DFT-r2SCAN run on glassy InGaZnO₄, In atom (neighbours O at 2.09, 2.12, 2.19, 2.20 and 2.20 Å; nearest metal Ga at 2.92 Å; 6.23 Å from the defect) at an O vacancy holding one H (charge 0; as H on metal; the missing O was bonded to 1 In, 1 Ga and 1 Zn; nearest metals Ga at 1.8 Å, Zn at 2.1 Å, In at 2.5 Å, Zn at 2.7 Å and Zn at 3.2 Å) (remark: a learned potential made the glass; it may ionize in a larger cell; this form is never the stable one in HSE06) finished: atomic s spin population ρs in the PAW sphere = 0.003 electrons, p spin population ρp inside the atom's PAW sphere = -0.001 electrons, local d spin magnetization in the PAW sphere = 0.000 electrons